Sc2TiRh5B2 (P4/mbm): theory against experiment

Lattice constant a
- calculated, r²SCAN: 9.268 Å
- experiment: 9.297 Å (298 K)

Lattice constant c
- calculated, r²SCAN: 3.117 Å
- experiment: 3.089 Å (298 K)